{"compound": "Ra2YMoO6", "space_group": "Fm-3m", "method": "PET-MAD-S 1.6 (machine-learned potential)", "vL (polycrystal) [km/s]": 5.048, "transverse wave speed cT in a polycrystalline solid [km/s]": 2.811, "Debye temperature (elastic) [K]": 374.9}
{"compound": "HfSnGe2O8", "space_group": "Pmmm", "method": "r2SCAN", "E_form [eV atom⁻¹]": -2.3}
{"compound": "HfAgZn2", "space_group": "Fm-3m", "method": "r2SCAN", "density [g cm⁻³]": 10.61, "average nearest-neighbour interatomic distance [Å]": 2.768, "cell length a [Å]": 6.392, "average distance from the Hf site to its 8 nearest neighbors [Å]": 2.768}
{"compound": "W2CoIr3", "space_group": "R-3m", "method": "LDA (VWN)", "remark": "not the ground state", "net magnetization [μB per atom]": 0.1}
{"compound": "SrLu2Se4", "space_group": "Fd-3m", "method": "PBEsol", "compression modulus [GPa]": 52}
{"compound": "SnSTe", "space_group": "I212121", "system": "-3% [100] uniaxial strain", "method": "PBEsol+D3", "remark": "doubtful: it relaxed to a cell whose proportions differ from the given one's by over 8%", "calculated band-gap energy [eV]": 0.2}
{"compound": "Ga2Al2N3P", "space_group": "P3m1", "method": "PET-OMat-S (machine-learned potential)", "lowest q = 0 optical phonon frequency ν_opt (minus sign if imaginary) [cm^-1]": 84.62}
{"compound": "Y2S2Te", "space_group": "P-3m1", "method": "HSE06", "E_form [eV atom⁻¹]": -2.1}
{"compound": "H2AlCl5", "space_group": "P1", "method": "HSE06+D3(BJ)", "remark": "doubtful: the cells may differ in a second way, such as a distortion that only some of them made, so their differences needn't come from the stated change; without LO-TO splitting", "maximum zone-center phonon frequency (no LO-TO splitting) [cm^-1]": 2856}
{"compound": "CaAg5", "space_group": "F-43m", "method": "vdW-DF-cx", "V/N [Å3/atom]": 19}
{"compound": "PdSb2", "space_group": "Pnnm", "system": "-1.2% [010] uniaxial strain", "method": "HSE06", "DOS within ~0.2 eV of EF [states/eV per atom]": 0.326, "E(ε) − E(0) [meV atom⁻¹]": 1.638, "longitudinal stress in uniaxial tension (+) or compression (−) [GPa]": -2.013}
{"compound": "Pt2Ag2Zn", "space_group": "I4/mmm", "method": "r2SCAN", "remark": "without LO-TO splitting", "maximum zone-center phonon frequency (no LO-TO splitting) [cm^-1]": 216}
{"compound": "TaIr", "space_group": "Cmmm", "method": "optB86b-vdW", "DOS within ~0.2 eV of EF [states/eV per atom]": 0.761, "Fermi velocity averaged over the Fermi surface [10⁵ m/s]": 4.684}
{"compound": "Sr2CoAuP2", "space_group": "P-6m2", "method": "MGGAC", "calculated band-gap energy [eV]": 0.0}
{"compound": "2H delafossite AuAlO2", "method": "HSE06", "calculated band-gap energy [eV]": 1.9}
{"compound": "chalcopyrite CuBSe2", "system": "-4.5% [001] uniaxial strain", "method": "r2SCAN", "remark": "without LO-TO splitting", "maximum zone-center phonon frequency (no LO-TO splitting) [cm^-1]": 596}
{"compound": "CdHg3SeTe3", "space_group": "R3m", "method": "Stillinger-Weber (force field)", "compression modulus [GPa]": 45}
{"compound": "Si5CGe4", "space_group": "R3m", "system": "-2% uniaxial strain along [0001]", "method": "r²SCAN+SOC", "DOS within ~0.2 eV of EF [states/eV per atom]": 0.050}
{"compound": "InGaNBi", "space_group": "P3m1", "method": "AM05", "remark": "doubtful", "Fermi velocity averaged over the Fermi surface [10⁵ m/s]": 7.292}
{"compound": "Ge5Si3", "space_group": "Pm", "method": "GFN1-xTB (tight binding)", "remark": "without LO-TO splitting", "maximum zone-center phonon frequency (no LO-TO splitting) [cm^-1]": 329}
{"compound": "Sn3Ge2Si3", "space_group": "P3m1", "method": "PBEsol", "remark": "without LO-TO splitting", "maximum zone-center phonon frequency (no LO-TO splitting) [cm^-1]": 363}
{"compound": "Zn3CdS4", "space_group": "P-43m", "method": "PET-OMat-S (machine-learned potential)", "V/N [Å3/atom]": 22}
{"compound": "Ba3SrHf2Se4S4", "space_group": "P1", "method": "MACE-MPA-0 (machine-learned potential)", "compression modulus [GPa]": 28}
{"compound": "Na2LiAlH6", "space_group": "Fm-3m", "method": "AFQMC", "atomization energy per atom [eV atom⁻¹]": 2.468}